Within r2SCAN+rVV10, the etch step (*Si)(*SiH)2SiH + HF(g) → (*Si)(*SiH)2SiF + H2(g) (HF replacing H) on Si(110), with one H on each top Si atom (1.25 nm² cell) (remark: its k-points omit Γ, so the gap may be too wide) is found to have a vacuum-aligned lowest unoccupied level of the product slab, free of gaseous products of -3.37 eV.